8H-zinc monosulfide (space group P6<sub>3</sub>mc, No. 186), ε<sub>biax</sub> = +2.4% in the (0001) plane by GGA-PBEsol => electron effective mass 0.16 electron masses; vs observed: unstrained ZnS (hexagonal (C6v)): electron mass 0.28 m_e (single crystal)